Simulation summary

r²SCAN predicts that Co15Mg2Lu2 (#164) has a net magnetic moment μ of 1.29 μ_B/atom.